Computed values

vacuum-separated HfO$_{2}$ (111) slab containing 5 cation layers and constructed from the monoclinic structure (space group P21/c), each surface carrying 3 added HCl per 49 Å² / LDA on r2SCAN+rVV10 geometries (remark: not checked against measurements; sensitive to the arrangement of H) / absolute electrostatic potential energy difference between the vacuum regions on either side of the slab 0.02 eV